Calculated properties

When cubic tantalum(IV) carbide is calculated with DFT (LDA), the elastic constant C$_{33}$ is 819 GPa, the elastic constant C$_{44}$ is 189 GPa and the elastic constant C$_{66}$ is 189 GPa. As measured, it has a C44 of 190 GPa (B1, single crystal, neutron data).
We ran AM05 on hcp technetium and found that its elastic constant C$_{33}$ is 600 GPa, its elastic constant C$_{44}$ is 140 GPa and its elastic constant C$_{66}$ is 142 GPa.
When corundum-type dititanium trioxide in #167 is calculated with HSEsol, the elastic constant C$_{33}$ is 310 GPa, the elastic constant C$_{44}$ is 94.9 GPa and the elastic constant C$_{66}$ is 106 GPa.
When delta-molybdenum mononitride in #186 is calculated with r2SCAN+D4, the elastic constant C$_{33}$ is 770 GPa, the elastic constant C$_{44}$ is 262 GPa and the elastic constant C$_{66}$ is 157 GPa.